Calculated properties

| Compound | Symmetry | Case | Method | Remark | Result |
|---|---|---|---|---|---|
| gaseous ReOF5 | - | name: pentafluorooxorhenium | binary-encounter-Bethe (BEB) theory on Hartree-Fock orbitals with an ωB97M-V threshold | not checked against measurements; Hartree-Fock's electronic state may differ from DFT's | total electron-impact ionization cross section at 15 eV 0.0282 Å²; total electron-impact ionization cross section at 20 eV 0.555 Å²; total electron-impact ionization cross section at 30 eV 3.15 Å²; total electron-impact ionization cross section at 50 eV 6.42 Å²; total electron-impact ionization cross section at 70 eV 7.96 Å²; total electron-impact ionization cross section at 100 eV 8.84 Å² |
| Ru(cyclo-CCH2CH2CHCHCH2CH2CH)(CO)3* → Ru(CO)3* + cyclo-CCH2CH2CHCHCH2CH2CH* on Ru(0001) | - | - | rev-vdW-DF2 | this method puts whole depositions too far uphill; a ligand is bound by another atom than usual | reaction energy (each species adsorbed separately) -0.38 eV |
| low-density amorphous InGaZnO4 (4.75 g/cm³) | - | O atom (bonded to 1 Ga and 2 Zn at 1.86 to 1.94 Å), defect-free, quenched sample 5 | r2SCAN with semicore states | such values missed their lab check; a learned potential made the glass | quadrupole coupling C_Q of ¹⁷O 3.34 MHz |
| Ni2Si | Pnma | interstitial O, most stable site, O next to 2 Si and 4 Ni | r²SCAN | - | Bader charge of O -1.57 e; Bader volume of O 9.0 Å³ |
| Si | Fd-3m | ordered alloy with C on 1 of 32 Si sites, neutral Si31C cell of symmetry I-43m, in tension along [111], other stresses relaxed | r²SCAN | on a k-mesh that may miss the band edges; past the peak, where the crystal may have given way | calculated band gap (from the highest filled to the lowest empty level, so zero if the guest adds carriers, at 13.1% tensile strain) 0.00 eV |
| wurtzite Al0.75Sc0.25N with La on 16.7% of the cation sites | - | (0001) film at 0% biaxial strain, one quasi-random Al28Sc12La8N48 cell, lowest unconstrained path found for polarization reversal in 48 formula units | r2SCAN+rVV10 | not checked against measurements | switching barrier 27.3 meV per formula unit |
| H-WSTe/MoSe2 van der Waals bilayer (AbA CaC, upper layer ordered S-W-Te from the interface) | - | sites lettered from the bottom, anions in capitals, strained to a common lattice | HSE06-D3(BJ) on r2SCAN+rVV10 geometries | not checked against measurements | electrostatic potential step (vacuum above minus below) 1552.2 mV |
| amorphous ternary oxide containing indium and zinc in a mole ratio of 1 to 2 | - | O atom (bonded to 1 In and 3 Zn; 3.48 Å from the defect) at interstitial H (charge -1; as a hydroxyl; nearest metals Zn at 2.5 Å, Zn at 2.5 Å, In at 2.5 Å, Zn at 2.6 Å and Zn at 2.8 Å) | LAK on r2SCAN geometries | such values missed their lab check; a learned potential made the glass; metals trap two of the electrons, and in HSE06 such forms are almost never as stable as charge +1 | quadrupole coupling C_Q of ¹⁷O 2.15 MHz |